Within LC-ωPBE-D3(BJ)/SMD//B3LYP-D4, the oxidation of the Si-Si bond in the silicon cluster model SiH(OH)2-SiH3 by aqueous H2O2/HCl (stepwise oxidation by 1 molar preassociated etchant with 3 added explicit waters) (remark: this method missed its lab check; the change with temperature is unreliable) is found to have a log10 of the per-bond transition state theory rate in s⁻¹ at 80 °C with 1 M preformed etchant complex of -5.2.
Within PBEsol on HSE06 geometries, the C_N-Mg_Al associate in wurtzite AlN (charge 0, spin 1, about Cs symmetry, nucleus: Al with 3 N at 1.85 to 1.88 Å and 1 C at 2.01 Å, 2.01 Å from the atom with the most spin, mean of 2 alike) (remark: the ground state is unsure) is found to have an e²qQ/h of ²⁷Al of 7.54 MHz and a spin-up minus spin-down electron count in the atom's Voronoi cell of 0.055 electrons.
atomic H adsorbed on Al-terminated γ-TiAl(110) precovered with 17.5 Al per nm² (supercell area of 1.37 nm²) was studied in r2SCAN+rVV10//rev-vdW-DF2 (remark: the same calculation in rev-vdW-DF2 missed its lab check on clean surfaces; the slab's lower magnetic state isn't used), where its formation energy E_f with respect to gaseous H2 equals -0.14 eV and its change in adsorption energy relative to the clean surface (positive = weaker binding) equals 0.50 eV.
Within r2SCAN ΔSCF on r2SCAN+rVV10 geometries, a surface Mg atom (bonded to 5 O, and to F of the adsorbate; 1.1 Å below the adsorbate-free surface's top heavy atom; Mg-O 2.01 to 2.12 Å, Mg-adsorbate F 1.98 Å; one of 2 alike) beside reacted WF6 (split into F5OW (with O from the slab, with no bond to the surface) and F (on Mg)) on hydroxylated MgO(111), with 13.1 bridging OH per nm² (coverage 1.09 per nm²) (remark: its lab check passed, but had no case like this; other products may be lower) is found to have a Mg 2p3/2 core-level shift with respect to the substrate line of 0.05 eV, an initial-state Mg 2p3/2 chemical shift referenced to the substrate signal of -0.15 eV and a final-state term of ΔE_B(Mg 2p3/2) relative to the substrate peak of 0.20 eV.
Vacancy-mediated Li diffusion in cubic NbC (No. 225) (substituting for Nb, as a complex with a vacant Nb site) was studied in RPBE on r2SCAN geometries (remark: the same calculation in r2SCAN missed its lab check; the ideal crystal is unstable in this method; may not be converged with the cell's size), where its diffusion activation energy at constant vacancy concentration equals 4.44 eV.
Within rev-vdW-DF2, MoBr4(ads) → MoBr3(ads) + Br(ads) on Mo(110) at a C2H5 precoverage of 3.6 nm⁻² (supercell area of 1.12 nm²) (remark: this method missed its lab check on clean surfaces' barriers; an adsorbed state may be short-lived; the saddle has no imaginary mode on a rigid slab; an earlier saddle may be higher; further bonds break past the saddle) is found to have a transition-state energy relative to the adsorbed reactant of 0.28 eV.
Within r2SCAN molecular dynamics, the recoil ejection of O from the surface of bare α-Al2O3(1-102) (kick along the outward normal to the O atom, which has 4 O-Al bonds to the surface and lies 0.92 Å below the highest atom, 1.22 nm² cell at 0 K, one trajectory after a recoil of 13.66 eV) is found to have an outward z-displacement of O at time 4.26 fs of 0.54 angstrom, an outward z-displacement of O at time 8.84 fs of 1.07 angstrom, an outward z-displacement of O at time 13.08 fs of 1.52 angstrom, an outward z-displacement of O at time 18.97 fs of 2.05 angstrom, an outward z-displacement of O at time 26 fs of 2.58 angstrom and an outward z-displacement of O at time 32.81 fs of 3.03 angstrom.
An O atom (neighbours In at 2.09 Å (which has 5 O), In at 2.16 Å (6 O), In at 2.21 Å (5 O); 2.58 Å from the defect) at interstitial H (charge -1; as H on metal; nearest metals In at 1.7 Å, In at 2.0 Å, In at 3.0 Å, In at 3.3 Å and In at 3.4 Å) in amorphous InGaO_x (In/Ga = 3/1) was studied in r2SCAN ΔSCF (remark: not checked against measurements; a learned potential made the glass; usually not the lowest form at this charge; without the cell's charged background, about 0.2 eV higher per unit of positive charge), where its core-electron binding energy shift ΔCEBE of O 1s from the O mean in the defect-free film equals -0.22 eV.
Within DFT (r2SCAN), a Zn atom (with a share of the trapped electrons; neighbours O at 1.95, 1.96 and 2.01 Å; nearest metal In at 2.65 Å; 2.09 Å from the defect) at an O vacancy (charge 0; the missing O was bonded to 2 In and 2 Zn; nearest metals In at 1.7 Å, Zn at 2.1 Å, Zn at 2.4 Å, In at 2.6 Å and Zn at 3.2 Å) in amorphous InZnO_x (In/Zn = 1/2) (remark: a learned potential made the glass; it may ionize in a larger cell) is found to have a gain ΔN_s in sphere-integrated s-state occupation, referenced to the same atom in the defect-free system of 0.05.
The band of the Si-O stretch of OH bonded to Si (mixed with the bend of OH bonded to Si; motion of the slab's own bonds; the lower in wavenumber of 2 such; 2 modes per cell) at the reacting site before the step O-SiMe3* + SiH(NMe2)3 → O-SiH(NMe2)2* + SiMe3(NMe2) (earlier: SiMe3(NMe2) binds at O-H and loses NMe2 as HNMe2) on alpha-cristobalite SiO2 (101) surface carrying 4.9 × 10¹⁴ single silanols/cm² (1.6 nm² surface cell) was studied in rev-vdW-DF2, where its average length of the stretching bonds equals 1.645 angstrom.
Within DFT (r2SCAN), a freestanding 1.3-nm-diameter nanowire oriented along the [001] direction of orthorhombic HfSi2 (No. 63) (Hf10Si20 per period, 30 atoms in total) is found to have an average change in bond distances from the unrelaxed bulk cut to the optimized geometry of -0.9 % and a maximum internuclear distance across the wire of 12.4 angstrom.
Within TASK on r2SCAN+rVV10 geometries, Br-doped 2H-MoTe2 (P63/mmc) with 1% of Te sites substituted (2.6×10²⁰ cm⁻³) (3D bulk layered phase, charge-neutral ordered dopants, undoped r2SCAN+rVV10 cell, dopant site with only a mirror plane (m), no spin-orbit) (remark: not checked against measurements; another form is close in energy, and other methods may prefer it) is found to have a doping-induced shift of the lowest level of the split valence band edge (minority spin) of -0.096 eV, a minority-spin spectral weight of the lowest level of the split valence band edge of 15 %, a doping-induced energy shift of the second-lowest VBM sublevel, minority spin of 0.015 eV and a minority-spin spectral weight carried by the second-lowest level arising from the splitting of the valence band maximum (VBM) of 84 %.
An O atom (in C5HF6O2; bonded to C, and to Hf of the surface) of reacted hexafluoroacetylacetone (enol) (split into C5HF6O2 (on Hf) and H (on O)) on hydroxylated monoclinic HfO2(001) surface (7.6 bridging OH/nm²) (at a coverage of 0.95/nm²) was studied in PBEsol ΔSCF on r2SCAN+rVV10 geometries (remark: its lab check passed, but had no case like this; other products may be lower), where its O 1s core-level binding energy (CLBE, from the surface's pre-adsorption vacuum level, aligned to one measured peak) equals 537.04 eV and its O 1s core-level shift with respect to the substrate line equals 1.64 eV.
Within r2SCAN+rVV10, HBr adsorbed on bare 4H-SiC(11-20) (intact molecule, surface coverage 0.93 nm^-2) (remark: at best metastable, as a reacted form is lower in r2SCAN+rVV10) is found to have a d_min(Br_ads-Si_surf) of 2.58 angstrom and a largest Δd(Br-H) on adsorption of 0.024 angstrom.
An O atom (neighbours Ga at 1.89 Å (which has 4 O), Zn at 1.97 Å (4 O), Zn at 2.01 Å (4 O), In at 2.25 Å (6 O); 3.89 Å from the defect) at an O vacancy (charge +2; the missing O was bonded to 1 In, 1 Ga and 1 Zn; nearest metals Zn at 2.7 Å, Zn at 2.7 Å, Ga at 2.8 Å, In at 3.1 Å and Ga at 3.6 Å) in non-crystalline In–Ga–Zn oxide with [In]:[Ga]:[Zn] = 2:1:2 was studied in DFT (r2SCAN) (remark: such values missed their lab check; a learned potential made the glass; includes a lasting rearrangement of the glass; the sign means little, as η is near 1), where its nuclear quadrupole coupling constant C_Q of ¹⁷O equals 1.71 MHz and its quadrupole asymmetry parameter η equals 1.
An ordered monolayer of the sulfonic acid C6H6O3S (R-SO3H → RSO3* + ½ H2, R = phenyl) on Pt(111) (clean surface) (coverage 5 molecules nm⁻², 2 per surface cell) was studied in r2SCAN+rVV10 on rev-vdW-DF2 geometries (remark: not checked against measurements; includes a rearrangement of the surface), where its grafting energy per molecule from the vapour onto the ungrafted surface (favourable when negative) equals -1.09 eV.
Within PBEsol ΔSCF on r2SCAN+rVV10 geometries, a Se atom (in HSe; bonded to H, and to Zr of the surface; accepting 2 H bonds from O) of reacted H2Se (split into HSe (on Zr) and H (on O)) on hydroxylated monoclinic ZrO2(-111) surface (4.5 bridging OH/nm²) (at a coverage of 0.75/nm²) (remark: not checked against measurements; other products may be lower) is found to have a ΔBE(Se 3d5/2) vs. gas-phase H2Se (reference Se bonded to 2 H) of -3.54 eV.
an As vacancy near the interface of HfO2 on GaAs(110) (0.9 Å into the GaAs from interface 1, the upper (110) face of GaAs against HfO2, at a site bonded to 3 Ga + 1 Hf) was studied in HISS (remark: one site in one model; a metastable level in HSE06; includes a wider rearrangement of the stack; not converged with the cell's size; the same calculation in HSE06 missed its lab check), where its Fermi level position above the GaAs VBM where the stable charge state changes between +1 and 0 equals 1.00 eV and its Fermi level position above the GaAs VBM where the stable charge state changes between 0 and -1 equals 0.78 eV.
Within r2SCAN ΔSCF on r2SCAN+rVV10 geometries, an N atom (in H6NSi2; bonded to 2 Si, and to Si of the surface) of reacted trisilylamine (split into SiH3 (on Ge) and H6NSi2 (on Si)) on uncovered (100) face of Si0.5Ge0.5, reconstructed into asymmetric dimers with primitive (2×2) periodicity (at a coverage of 0.82/nm²) (remark: its lab check passed, but had no case like this; one random arrangement of the alloy; other products may be lower) is found to have a N 1s core-level binding energy (CLBE, from the surface's pre-adsorption vacuum level, aligned to one measured peak) of 402.35 eV.
Within HSE06 on r2SCAN+rVV10 geometries, non-polar orthorhombic (Pbcn) Hf0.5Zr0.5O2 with Ti on 12.5% of the cation sites (clamped to the polar phase's (001) plane at 0% biaxial strain, in its own lowest orientation, one quasi-random Hf14Zr14Ti4O64 cell) (remark: not checked against measurements) is found to have a calculated E_g (counting any defect levels) of 4.93 eV.
An O atom (neighbours Ga at 1.80 Å (which has 4 O), Ga at 1.92 Å (6 O), Zn at 1.95 Å (4 O)) in amorphous GaZnO_x (Ga/Zn = 5/1) (sample 7, generated by quenching, no defect introduced) was studied in DFT (r2SCAN) (remark: not checked against measurements; a learned potential made the glass), where its initial-state chemical shift of the O 1s binding energy from its mean in the defect-free film equals -0.33 eV.
Within DFT (r2SCAN), an O atom (bonded to 1 Ga and 2 Zn; 2.74 Å from the defect) at an O vacancy (charge +2; the missing O was bonded to 1 Ga and 2 Zn; nearest metals Zn at 2.4 Å, Ga at 2.4 Å, Zn at 3.0 Å, Zn at 3.2 Å and Zn at 3.5 Å) in amorphous GaZnO_x (Ga/Zn = 1/2) (remark: not checked against measurements; a learned potential made the glass; without the cell's charged background, about 0.2 eV higher per unit of positive charge; with the core hole its sign may differ) is found to have an initial-state chemical shift of the O 1s binding energy from its mean in the defect-free film of 0.12 eV and an initial-state O 1s core-level binding energy shift relative to the same atom in the defect-free structure of 0.61 eV.
Within RPBE on rescaled r2SCAN geometries, the Co-F complex formed by replacing two Cu atoms with one Co and one F in cubic Cu (No. 225) (108 atoms in the defect-free supercell) (remark: not checked against measurements; only an order of magnitude, with no vibrational entropy) is found to have a base-10 logarithm of the mass-action constant for pair formation at 100 °C (dilute solution, concentrations per host atom) of 0.7 and a base-10 logarithm of the mass-action constant for pair formation at 400 °C (dilute solution, concentrations per host atom) of 0.6.
The La_Zr-N_O associate in HfZrO4 (No. 7) (polar orthorhombic phase, Hf and Zr in alternate (001) planes, charge 0, on the O site with 2 Zr at 2.04 to 2.16 Å and 1 Hf at 2.13 Å, atom: Hf with 6 O at 2.00 to 2.25 Å and 1 N at 2.14 Å, 2.1 Å from the defect) was studied in r2SCAN ΔSCF (remark: such values missed their lab check, which had only other elements; the frozen core may make Hf's shifts 10 to 20% too large), where its Hf 4f XPS chemical shift relative to the defect-free host equals -0.25 eV, its initial-state contribution to the Hf 4f core-level shift relative to the perfect crystal equals -0.18 eV and its final-state contribution to the Hf 4f core-level shift relative to the perfect crystal equals -0.07 eV.